DFT results

formula, system, functional, remark, result
"hydroxylated ZrO₂(-111) in the monoclinic phase, with 4.5 bridging OH/nm²", "reaction MoCl5 → MoCl4* + Cl* at a full inhibitor layer of aniline (bound by aniline + OH* → C6H6N* + H2O; 2.3 per nm²), less one molecule per cell,, 1.33 nm² cell, gas at 10 Pa", transition-state theory on rev-vdW-DF2//r2SCAN+rVV10, "not checked against measurements; the product can fall back, so it assumes a further step that takes 1 s; with estimated vibrations", "log10(r_net / s⁻¹) per site at 250 °C, competing reactions neglected 1.6; log10(r_net / s⁻¹) per site at 400 °C, competing reactions neglected 1.2; log10(r_net / s⁻¹) per site at 550 °C, competing reactions neglected -0.9"
aqueous [MoF2(OH)2(H2O)2], "octahedral, triplet", ωB97M-V/SMD//B3LYP-D4 with 12 explicit outer waters, -, net intrinsic atomic orbital charge of the outer-sphere water molecules 0.22 e